DFT results

PBEsol on r2SCAN geometries predicts that F_i at the I1 fault lying in the (0001) plane in Ru (ruthenium metal) (P63/mmc) (remark: not checked against measurements) has an E_seg at the most favorable fault site, negative for attraction to the fault of -1.328 eV.